The reaction HfI4 → HfI3* + I* on a-TiO2 (4.1 OH/nm²) (supercell area 1.46 nm², p_gas = 10 Pa) was studied in transition-state theory on r²SCAN+rVV10 (remark: this method missed its lab check on sticking probabilities; one patch of a glass that a learned potential made; other bonds change too; the product can fall back, so it assumes a further step that takes 1 s; with estimated vibrations), where its log10 of the site-normalized net reaction rate in s⁻¹ at 150 °C, with competing channels neglected equals -6.3, its log10 of the site-normalized net reaction rate in s⁻¹ at 250 °C, with competing channels neglected equals -5.2, its log10 of the site-normalized net reaction rate in s⁻¹ at 350 °C, with competing channels neglected equals -4.5 and its log10 of the site-normalized net reaction rate in s⁻¹ at 450 °C, with competing channels neglected equals -4.2.
Within DD-r²SCAN, Sr on Hf's site in monoclinic HfO2 (space group P21/c) (net spin 1 μB at charge -1 and 0 μB at charge -2) (remark: one charge is never the lowest (negative U); such values missed their lab check) is found to have an effective harmonic phonon energy of the q = -1 potential energy curve in the -1/-2 configuration coordinate diagram of 29 meV, a Franck–Condon shift d_FC in charge state -2, from the geometry of charge state -1 of 1.69 eV, a Huang–Rhys factor in charge state -2, starting from the geometry of charge state -1 of 52, an effective harmonic phonon energy of the q = -2 potential energy curve in the -1/-2 configuration coordinate diagram of 29 meV and an emission bandwidth at 0 K for electron capture by a center of charge -1 of 0.63 eV.
The reaction AlMe2(OiPr) → AlMe(OiPr)* + Me* (AlMe2(OiPr) = isopropoxodimethylaluminium) on clean (110) facet of Mo (1.12 nm² periodic slab model) was studied in RPBE//r²SCAN+rVV10 (remark: not checked against measurements), where its ΔE_r for forming the adsorbed products from the non-interacting reactants, with the surface annealed equals -1.32 eV.
The band of the antisymmetric Ge-H stretch of GeH3 bonded to Ge (2 modes per cell) at the reacting site after the step GeH4(g) + Cl* → GeH3* + HCl(g) (at a surface Ge atom next to Si) on Cl-capped (001) face of silicon with 2×1 periodicity (slab model with a cell area of 2.4 nm²) was studied in PBEsol (remark: not checked against measurements; the product may have lower forms), where its infrared intensity I_⊥ (per cell, field perpendicular to the surface plane) equals 0.6 km/mol.
Within LAK on r²SCAN geometries, an O atom (neighbours In at 2.05 Å (which has 3 O), In at 2.07 Å (5 O), In at 2.08 Å (5 O); 2.78 Å from the defect) at an O vacancy (charge +1; the missing O was bonded to 3 In; nearest metals In at 1.7 Å, In at 2.2 Å, In at 2.3 Å, In at 3.2 Å and In at 3.6 Å) in amorphous In-Ga-Zn oxide (In:Ga:Zn = 10:1:1) (remark: not checked against measurements; a learned potential made the glass; this form is never the stable one in HSE06) is found to have a ¹⁷O a_iso of -39.8 MHz, a ¹⁷O hyperfine tensor eigenvalue closest to zero of -29.0 MHz, a ¹⁷O HFC tensor principal value of intermediate magnitude of -29.2 MHz and a largest-magnitude ¹⁷O A-tensor principal component of -61.2 MHz.
the reaction H2* + O* → OH* + H* on Si-terminated tetragonal MoSi2(112) was studied in rev-vdW-DF2 (remark: not checked against measurements), where its Δ_rE for separately adsorbed species equals -0.91 eV.
Ti(N(CH3)2)(NH2) on the mixed N/Ti termination of TiN(100) was studied in RPBE//rev-vdW-DF2 (remark: the same calculation in rev-vdW-DF2 missed its lab check), where its formation energy relative to Ti(s), CH4(g), NH3(g) and H2(g) equals 1.74 eV.
Within HSE06-D3(BJ)//r²SCAN+rVV10, the reaction AlCl3(TMEDA)* + 3 H* (on O) → Al vacancy holding 3 H + AlCl3(TMEDA)(g) (TMEDA = tetramethylethylenediamine) at a top Al atom (originally bonded to 3 O) on bare a-Al2O3 slab (in-plane supercell area: 1.11 nm2) (remark: not checked against measurements; a state may be metastable; one patch of a glass that a learned potential made) is found to have an etch product desorption energy of 2.29 eV.
the reaction cyclo[CH2CH2CH2CHCH2CH2CHCH]* → cod* + H* on Si-terminated IrSi(011) (axes b < a < c) (cod: 1,5-cyclooctadiene) was studied in r²SCAN+rVV10//rev-vdW-DF2 (remark: the same calculation in rev-vdW-DF2 missed its lab check), where its energy barrier for the surface reaction from the adsorbed initial state equals 1.00 eV.
Within r²SCAN+rVV10, an anti-aligned ZrSe2 bilayer with a lateral offset midway between those of AbC AcB and AbC BaC stacking (at 8 GPa vertical pressure, sites listed from the bottom up, capitals for anions) (remark: not checked against measurements) is found to have a ΔE (ΔH) relative to AbC AcB stacking of 60.40 meV per unit cell and an interlayer spacing d (between the facing atomic planes) of 2.668 Å.
an unsupported 5-cation-layer Hf0.5Zr0.5O2 (101) slab cleaved from the centrosymmetric orthorhombic Pbcn phase (hkl relative to a 4.9 Å × 5.7 Å × 5.2 Å cell, alternating Hf and Zr cation planes, unpassivated) was studied in r²SCAN on r²SCAN+rVV10 geometries (remark: not checked against measurements), where its relative energy of the parent bulk polymorph, referenced to bulk monoclinic P21/c equals 107.4 meV per cation.
Re replacing Al in AlN was studied in r²SCAN with HSE06 band edges (remark: such peaks were too low in GaN), where its photoluminescence peak energy for radiative recombination of a conduction-band electron with the defect in charge state +2 equals 2.43 eV.